| Compound | System | Method | Remark | Result |
|---|---|---|---|---|
| 4H-silicon carbide | B_Si–Al_Si, 4H polytype, charge 0, Cs symmetry, local vibrational mode: the 2nd highest of 3, in a phonon gap | HSE06 at r2SCAN's lattice | its lab check passed, but had no case like this; the structure may be metastable in r2SCAN | wave number within the harmonic approximation 687 cm-1 |
| cyclo[C(CH(CH3)2)CH(O)CHC(CH3)CHCH]* + O* → cyclo[C(CH(CH3)2)CH(O)CHC(CH2)CHCH]* + OH* on Ru(0001) | - | harmonic transition-state theory on optB88-vdW//rev-vdW-DF2 | the same calculation in rev-vdW-DF2 missed its lab check on barriers | log10 of the site-normalized forward rate constant in s⁻¹ at unit coverages, 200 °C 0.3; log10 of the site-normalized forward rate constant in s⁻¹ at unit coverages, 300 °C 2.5; log10 of the site-normalized forward rate constant in s⁻¹ at unit coverages, 400 °C 4.1; log10 of the backward rate constant in site⁻¹ s⁻¹ at 300 °C and unit coverages 3.4 |
| gaseous AsH(NMe2) | name: (dimethylamido)hydridoarsenic | ωB97M-V//ωB97X-D3(BJ) | - | As 4p AO contribution to the ionized MO (vertical ionization) 70 %; N 2p AO contribution to the ionized MO (vertical ionization) 23 %; H 1s AO contribution to the ionized MO (vertical ionization) 4 %; root-mean-square orbital radius r_rms of the electron removed by vertical ionization 1.8 Å |
| aqueous cleavage of the B-O bond of [B(OH)3-OH]⁻ by H2O2 (keeping its O-O bond) | microsolvated by 3 additional H2O, c(etchant) = 1 mol/L, dissociative path | LC-ωPBE-D3(BJ)/SMD//B3LYP-D4 | this method missed its lab check | Δ‡G at 25 °C (greatest increase from the reactants or any preceding local minimum) 57.0 kJ/mol; common logarithm of the transition-state theory (TST) rate per bond per second in 1 molar etchant at 25 °C 2.8 |
| GaAs(110) surface without adsorbates | reaction Mg(C5H5)2(g) → MgC5H5* + C5H5* (dissociative adsorption; MgC5H5 goes to the Ga atom and C5H5 to the As atom) at two top atoms that surface each other across a trough (bare Ga and bare As), slab model with a 1.35 nm² lateral cell | r2SCAN+rVV10 | this method missed its lab check on barriers; a lower path may exist | reaction barrier starting from an intermediate, E_act 2.39 eV; transition-state energy relative to the separated reactants 1.40 eV; ΔE‡_rev 0.44 eV; overall reaction barrier, maximum energy rise from any state to a subsequent state 2.39 eV |
| amorphous InGaZnO4 (cooled at 270 K/ps) | O atom (bonded to 2 In and 1 Zn; 3.63 Å from the defect) at an O vacancy holding one H (charge +1; as H on metal; the missing O was bonded to 2 In and 1 Zn; nearest metals Zn at 1.9 Å, In at 2.1 Å, In at 2.3 Å, Ga at 3.2 Å and Ga at 3.3 Å) | LAK on r2SCAN geometries | such values missed their lab check; a learned potential made the glass | ¹⁷O quadrupolar coupling constant C_Q 3.26 MHz |
| SiHCl3 adsorbed on the Rh(211) surface | - | rev-vdW-DF2 | some starts fell apart, so it may be short-lived | shortest adsorbate-to-substrate Cl–Rh bond distance 2.50 Å; maximum Cl–Si bond distance in the adsorbate 2.09 Å; d(Si–H) in the adsorbate 1.49 Å |
| reaction CoH(CO)3(g) → CoH(CO)2(g) + CO(g) | - | PBE0-D3(BJ)//ωB97X-D3(BJ) | not checked against measurements; the double hybrid and the other functionals disagree | 0 K bond dissociation energy 1.42 eV |
| wurtzite Al0.75Sc0.25N containing 16.7 at.% gallium relative to total cations | (0001)-oriented film at 0% biaxial strain, single Al28Sc12Ga8N48 special quasirandom structure | r2SCAN+rVV10 | this method missed its lab check | basal-plane high-frequency permittivity ε_∞,11, 3 ∥ c 4.97; ε∞ (E ∥ c) 5.18 |
| H_i in a-In-Ga-O (In:Ga = 1:2) | sample #2, 180 atoms | DFT-r2SCAN | a learned potential made the glass; the activation energy is too high, to judge by measurements | long-range E_m from the lowest-energy site in the +1 charge state 1.29 eV |
| interstitial hydrogen in amorphous indium gallium zinc oxide (In:Ga:Zn = 1:1:2) | 162-atom model no. 4, E_F = E_CBM, chemical potential from ½H2 | DFT-r2SCAN | a learned potential made the glass; not checked against measurements | lowest defect formation energy over all sites, charge state +1 -1.43 eV; ΔE_f(q = -1) at the lowest-energy site, with q = -1 limited to the hydride 0.71 eV |
| bare WC(0001), ending in W | surface W atom (bonded to 6 C; 2.8 Å below the surface's top heavy atom; one of 12 alike) | PBEsol ΔSCF on r2SCAN+rVV10 geometries | its lab check passed, but had no case like this; the slab is probably too thin, so it may be 0.4 eV off | W 4f7/2 BE shift from the substrate signal 0.37 eV |